Computed values

## C1 Si1 [Pmma, orthorhombic]
GFN1-xTB (tight binding) results
lowest zone-center optical phonon frequency (negative if imaginary): 166.1 cm-1

## InAl2 [I4/mmm]
PBEsol results
lowest zone-center optical phonon frequency (negative if imaginary): 46.19 cm-1

## N2 Sr1 Zr1 [R-3m, rhombohedral]
LDA results
lowest zone-center optical phonon frequency (negative if imaginary): 114.9 cm-1

## Sb2 Te3, 2D slab
PBEsol results
lowest zone-center optical phonon frequency (negative if imaginary): 48.18 cm-1

## Hf1 O7 Sn1 Sr3 [I4mm, tetragonal]
CHGNet 0.3.0 (machine-learned potential) results
lowest zone-center optical phonon frequency (negative if imaginary): -100.2 cm-1

## Al1 B4 V1 [Pmmm, orthorhombic], in the TaAlB4 lattice
MACE-MPA-0 (machine-learned potential) results
lowest zone-center optical phonon frequency (negative if imaginary): 109.5 cm-1

## Ba1 O9 Sr2 Ti3 [Cmmm, orthorhombic]
rigid-ion Morse (force field) results
lowest zone-center optical phonon frequency (negative if imaginary): 94.36 cm-1

## As2 Pd2 Sr1 [I4/mmm, tetragonal], external pressure of 8 GPa
r2SCAN results
lowest zone-center optical phonon frequency (negative if imaginary): 56.83 cm-1

## AlBAs2 [R3m], +3% uniaxial strain along [0001]
LDA results
lowest zone-center optical phonon frequency (negative if imaginary): 90.26 cm-1

## Zr4Mo5Fe3 [C2/m]
EAM (force field) results
lowest zone-center optical phonon frequency (negative if imaginary): 98.77 cm-1

## Bi5 Sb3 [R3m, rhombohedral]
MACE-MPA-0 (machine-learned potential) results
lowest zone-center optical phonon frequency (negative if imaginary): 24.44 cm-1

## Au1 In4 [Ccce, orthorhombic]
MACE-MPA-0 (machine-learned potential) results
lowest zone-center optical phonon frequency (negative if imaginary): 32.30 cm-1

## Br1 Fe2 Sb1 [R-3m, rhombohedral]
PET-OMat-S (machine-learned potential) results
lowest zone-center optical phonon frequency (negative if imaginary): -86.23 cm-1

## In2 Ni1 [P-3m1, trigonal]
MACE-MPA-0 (machine-learned potential) results
lowest zone-center optical phonon frequency (negative if imaginary): 66.20 cm-1

## Fe1 Li2 S4 V1 [C2/m, monoclinic]
SevenNet-0 (machine-learned potential) results
lowest zone-center optical phonon frequency (negative if imaginary): -99.83 cm-1

## pyrite-type MgTe2 [Pa-3, cubic], +1.5% equibiaxial strain in (111), other strain components zero
PBE results
lowest zone-center optical phonon frequency (negative if imaginary): 55.13 cm-1